[r2SCAN+U with HSE06's shift] amorphous Al55La32Si13 oxide (remark: a learned potential made the glass): calculated optical band gap E_g from the Tauc plot = 5.921 eV, index of refraction at 633 nm = 1.794